HSE06 gives a (010) slab of orthorhombic In1 Pd2 Rh1 Sn2 Y3 (Amm2) (19.9 Å thick layer) (remark: doubtful: it includes the strain energy of another functional's geometry) a surface energy σ of 1.32 J/m2.
PBEsol gives a (100) slab of tetragonal Cu8 In1 (I4/mmm) (7.8 Å thick layer) a surface energy σ of 1.67 J/m2.
SCAN+rVV10 gives the (100) surface of MgNiP (P4/nmm) (11.3 Å film) (remark: doubtful: it includes the strain energy of another functional's geometry) a surface energy σ of 1.33 J/m2.
PBEsol predicts that a (110) slab of tetragonal Nb2 Ta1 W3 (P4/mmm) (9.1 Å thick layer) has a surface energy σ of 3.02 J/m2.
HSE06 gives a (11-20) slab of hexagonal Cl1 H1 O1 Sr1 (P63mc) (10.3 Å thick layer) a surface energy σ of 0.43 J/m2.
GAM predicts that a (001) slab of monoclinic Si4 Ti1 V1 (C2/m) (21.2 Å thick layer) (remark: doubtful: it includes the strain energy of another functional's geometry) has a surface energy σ of 2.10 J/m2.
r2SCAN predicts that a (100) slab of tetragonal Cd1 Na2 S4 Sn1 (I-4) (16.1 Å thick layer) has a surface energy σ of 0.40 J/m2.
EAM (force field) gives a (110) slab of cubic Au1 W1 (Pm-3m) (4.5 Å thick layer) a surface energy σ of 0.96 J/m2.
PBEsol gives a (110) slab of tetragonal Fe1 Mo1 Ti2 (P4/mmm) (4.3 Å thick layer) a surface energy σ of 2.50 J/m2.
LDA gives a (101) slab of tetragonal Lu1 Pb2 (I4/mmm) (14.5 Å thick layer) (remark: doubtful: it includes the strain energy of another functional's geometry) a surface energy σ of 0.80 J/m2.
r2SCAN+SOC predicts that a (100) slab of orthorhombic Pd1 Ta2 (Fmmm) (12.7 Å thick layer) (remark: doubtful: it includes the strain energy of another functional's geometry) has a surface energy σ of 2.72 J/m2.
PET-MAD-S 1.6 (machine-learned potential) predicts that a (010) slab of orthorhombic As2 Pd3 (Ibam) (10.2 Å thick layer) has a surface energy σ of 0.69 J/m2.